Calculated properties

Within PBE+D3(BJ), a sheet of In3Se2S (Cm) (1 layer) is found to have an electron affinity of 4.41 eV.

Within DFT-PBEsol, the (010) Ag2BaSe4Sn surface (I222) (thickness t = 3.7 Å) is found to have an ionization potential of 5.69 eV.

Within DFT-r2SCAN, AlAs3GaIn (Pm) is found to have a hole mass (harmonic mean over directions) of 0.152 m_e.

Within PET-MAD-S 1.6+D3(BJ) (machine-learned potential), GeHfN8Si4 (Pm) is found to have a volume of 11.6 Å³ per atom.

Within DFT-PBEsol, a neutral Al_In center in AlAsInSb (R3m) (28-atom supercell, referenced to the pure elements) is found to have a formation energy of -0.23 eV.

Within DFT-PBE, the (100) BaCuGaP2 surface (I-4m2) (thickness t = 5.9 Å) is found to have a surface energy of 0.76 J/m².

Within r2SCAN+SOC, a La_Na center in Cu2Na (Fd-3m) (on 1 of 8 sublattice sites) is found to have a density of states within about 0.4 eV of the Fermi level of 0.338 states/eV per atom.

AsCrP (C2/m) was studied in DFT-PBEsol, where its density of states within about 0.2 eV of the Fermi level equals 0.266 states/eV per atom.